Calculated properties

compound  space group  experiment  method  formation energy [eV per atom]
monoclinic NiMo  P2₁/m  -  r2SCAN  0.01
hexagonal Al₅NiTb₃  P6̄2m  -  r2SCAN  -0.60
YSbO4  P2/c  -  PBEsol  -2.44
K2SO4  P63mc  K2SO4 (II, Pnma): formation enthalpy = -342.66 kcal/mol (298 K)  PBE  -1.84